DFT results

When the neutral point defect V(La) in intermetallic CaLaNi4In2 (space group Pmm2, orthorhombic) (32-site supercell) is calculated with hybrid DFT (HSE06), the density of electronic states g(E) within roughly 0.4 eV on either side of the Fermi level is 0.519 states/eV per atom.

We ran DFT (PBEsol) on a (10-10)-oriented surface of intermetallic Zr3RhPd2Al3 (space group P-62m, hexagonal) (18.5 Å thick) and found that its surface energy γ is 2.10 J m⁻².

When the point defect Te(S) in Al2SSe2 (space group I41md, tetragonal) (1 out of 6) is calculated with hybrid DFT (HSE06), the calculated max. energy gap near EF is 3.322 eV and the calculated E_gap (HOMO-LUMO) is 3.322 eV.

We ran GAM on the (10-10) surface of CsInBr3 (space group R-3) (7.0 Å film) (remark: doubtful: it includes the strain energy of another functional's geometry) and found that its surface energy γ is 0.08 J m⁻².

We ran r²SCAN+SOC on intermetallic MnRh2Al (space group Fm-3m, cubic) and found that its net magnetization is 1.09 Bohr magnetons per atom.

We ran DFT (PBEsol) on the point defect Sb(Se) in NpOSe (space group P4/nmm, tetragonal) (1 out of 8) and found that its ΔE_sub is 2.18 eV.

When AlIn2N2P (space group Imm2, orthorhombic) is calculated with HISS, the calculated VBM–CBM gap is 1.35 eV.

When the point defect Bi(Sn) in intermetallic Ti3Sn (space group Pm-3m, cubic) (1 out of 8) is calculated with DFT (PBEsol), the density of electronic states g(E) within roughly 0.4 eV on either side of the Fermi level is 1.461 states/eV per atom.

When the point defect S(C) (site 1 of 2) in graphite (C) (space group P63/mmc, hexagonal) (1 out of 48) is calculated with r²SCAN+rVV10 (remark: doubtful: the cell's symmetry or starting geometry may have kept it from a lower structure), the a-axis length is 2.477 angstrom, the lattice parameter c is 6.659 angstrom, the average distance from the impurity site to the 3 nearest atoms is 1.626 angstrom and the change in cell volume per atom is 2.193 %.

When ScTi2NbC4 (scandium titanium niobium carbide) (space group Imma, orthorhombic) is calculated with mBEEF, the density of electronic states g(E) within roughly 0.4 eV on either side of the Fermi level is 0.157 states/eV per atom.

We ran rVV10 on intermetallic U2Co2Sn (space group P4/mbm, tetragonal) (remark: doubtful) and found that its V/N is 18.8 Å³ per atom.

When the point defect Bi(Ge) in wurtzite-stannite Cu2HgGeS4 (space group Pmn21, orthorhombic) (1 out of 4) is calculated with hybrid DFT (HSE06) (remark: doubtful: it includes the strain energy of another functional's geometry), the ΔE_sub is 2.05 eV.

When a (110)-oriented surface of intermetallic YMnAu4 (space group P4/mmm, tetragonal) (7.5 Å thick) is calculated with DFT (r2SCAN) (remark: doubtful), the electron spin polarization in an energy window around EF is -28.42 %.

We ran DFT (PBEsol) on a thin (010)-oriented layer of intermetallic HfCo6Zn5 (approximately 12 Å thick, {110} in cubic notation) and found that its a-axis length is 4.060 angstrom, its cell length b is 5.760 angstrom, its avg. NN distance rNN is 2.456 angstrom and its vertical height h between the lowest and highest atoms is 10.40 angstrom.

When a (100)-oriented surface of ordered Ba0.5Ca0.5 (space group P4/nmm, tetragonal) (9.3 Å thick) is calculated with DFT (r2SCAN), the work function φ is 2.49 eV.

When Ba2SrFe2PbO9 (space group P-3m1, trigonal) is calculated with LAK, the density of electronic states g(E) within roughly 0.4 eV on either side of the Fermi level is 0.132 states/eV per atom, the electron spin polarization in an energy window around EF is 52.93 % and the max. atomic spin moment ms is 3.552 μB.